{"compound": "amorphous InGaZnO4 (a-InGaZnO4)", "system": "Ga atom (bonded to 5 O; 3.43 Å from the defect) at interstitial H (charge -1; as a hydroxyl; nearest metals Zn at 2.4 Å, Zn at 2.5 Å, In at 2.6 Å, Zn at 3.0 Å and Ga at 3.4 Å)", "method": "r2SCAN", "remark": "not checked against measurements; a learned potential made the glass; metals trap two of the electrons, and in HSE06 such forms are almost never as stable as charge +1; without the cell's charged background, about 0.2 eV higher per unit of positive charge; with the core hole its sign may differ", "initial-state Ga 1s core-level shift (CLS) from the mean Ga binding energy in the defect-free film [eV]": 0.42, "initial-state ΔBE(Ga 1s) vs. the same atom without the defect [eV]": 0.02}
{"compound": "amorphous Ga2O3 (a-Ga2O3)", "system": "Ga atom (bonded to 4 O and 2 H; to 5 O without the defect; 1.65 Å from the defect) at an O vacancy holding two H (charge 0; as two H on metals; the missing O was bonded to 3 Ga; nearest metals Ga at 1.7 Å, Ga at 1.9 Å, Ga at 2.1 Å, Ga at 2.9 Å and Ga at 3.2 Å)", "method": "r2SCAN", "remark": "not checked against measurements; a learned potential made the glass; with the core hole its sign may differ", "initial-state Ga 1s core-level shift (CLS) from the mean Ga binding energy in the defect-free film [eV]": 0.38, "initial-state ΔBE(Ga 1s) vs. the same atom without the defect [eV]": 0.29}
{"compound": "amorphous phase of In-Ga-Zn-O with 3:2:1 cation stoichiometry", "system": "Ga atom (bonded to 4 O; 2.96 Å from the defect) at interstitial H (charge -1; as H on metal; nearest metals In at 1.9 Å, In at 2.0 Å, Ga at 2.8 Å, Ga at 3.0 Å and In at 3.5 Å)", "method": "r2SCAN", "remark": "not checked against measurements; a learned potential made the glass; the structure isn't a minimum in HSE06; usually not the lowest form at this charge; without the cell's charged background, about 0.2 eV higher per unit of positive charge; with the core hole its sign may differ", "initial-state Ga 1s core-level shift (CLS) from the mean Ga binding energy in the defect-free film [eV]": 0.07, "initial-state ΔBE(Ga 1s) vs. the same atom without the defect [eV]": -0.02}
{"compound": "amorphous In-Ga-Zn oxide (In:Ga:Zn = 1:3:2)", "system": "Ga atom (bonded to 4 O; 3.37 Å from the defect) at interstitial H (charge -1; as a hydroxyl; nearest metals Zn at 2.4 Å, In at 2.7 Å, Ga at 2.7 Å, Zn at 2.7 Å and In at 2.8 Å)", "method": "r2SCAN", "remark": "not checked against measurements; a learned potential made the glass; metals trap two of the electrons, and in HSE06 such forms are almost never as stable as charge +1; includes a lasting rearrangement of the glass; without the cell's charged background, about 0.2 eV higher per unit of positive charge; with the core hole its sign may differ", "initial-state Ga 1s core-level shift (CLS) from the mean Ga binding energy in the defect-free film [eV]": 0.10, "initial-state ΔBE(Ga 1s) vs. the same atom without the defect [eV]": -0.01}